Computed values

SiVZr (P4/nmm) by PBEsol+DMFT (remark: doubtful: differences from other cells or methods may come from unequal k-meshes, smearings or other settings) -> mass enhancement of the quasiparticles 1.190
AsCu3S4 (P-43m), -2% uniaxial strain along [110] by PET-OMat-S (machine-learned potential) -> energy relative to the unstrained cell 1.991 meV/atom, uniaxial stress, positive in tension -1.636 GPa
Mn3Sn (Fm-3m) by r²SCAN+rVV10 (remark: not the ground state) -> magnetic moment 2.73 μB/atom
SbAu3 (Pmmn) by PET-OMat-S (machine-learned potential) -> volume 20.3 Å³/atom
Li2O4RbV (I-42m) by PBEsol -> lowest optical phonon at the zone centre (negative if imaginary) 105.7 cm⁻¹, mean electronic relative permittivity 3.261, long-wavelength refractive index (mean over directions) 1.806, birefringence (extraordinary less ordinary index) 0.041
AgCuSn (I4mm) by r2SCAN (remark: doubtful) -> mean Fermi velocity 10.88 10⁵ m/s
Ge4PbS2Se3 (R3m) by PET-OMAD-S (machine-learned potential) -> volume 22.0 Å³/atom
Ge7Si4Sn3 (R3m) by PBEsol -> density of states within about 0.4 eV of the Fermi level 0.104 states/eV per atom, shear modulus (Hill average) 40.17 GPa, Young's modulus (Hill average) 99.82 GPa, elastic constant C11 120.8 GPa, elastic constant C12 39.84 GPa, elastic constant C13 30.67 GPa
Ba2SrCaTe4 (P2/m) by PET-MAD-S 1.6+D3(BJ) (machine-learned potential) -> bulk modulus 35 GPa
MoSi2Ta3 (Cmmm) by r2SCAN -> formation energy -0.24 eV/atom
Al3BNP3 (Cm), at 4 GPa by DD-r²SCANH -> theoretical band gap 1.03 eV
Ga4Ir3Ru (Im-3m) by PET-OMAD-S (machine-learned potential) -> shear modulus (Hill average) 89.53 GPa, Young's modulus (Hill average) 236.3 GPa, highest zone-centre vibration of the computed cell 241.2 cm⁻¹, energy of mixing from IrGa and RuGa in the Pm-3m structure -46.61 meV/atom, Poisson's ratio (Hill average) 0.319, longitudinal speed of sound in a polycrystal 4.809 km/s
BeTe2Zn (R3m), +1.5% biaxial strain in the (0001) plane by r2SCAN -> strain normal to the (0001) plane -0.700 %
Mn4Mo (I4/m) by PBEsol (remark: without LO-TO splitting) -> highest zone-center phonon 273 cm-1
ZrInSb2 (Amm2) by PET-OMat-S (machine-learned potential) -> lowest optical phonon at the zone centre (negative if imaginary) 50.75 cm⁻¹
GaB2NAs2 (P3m1), at 3 GPa by MS0 -> theoretical smallest direct gap 0.448 eV